DFT results

Formula & Symmetry & System & Functional & Specific surface energy [J m⁻²] \\
\hline
C54 TiSi2 & Fddd & (001) surface, 8.6 Å film & PET-MAD-S 1.6 (machine-learned potential) & 1.95 \\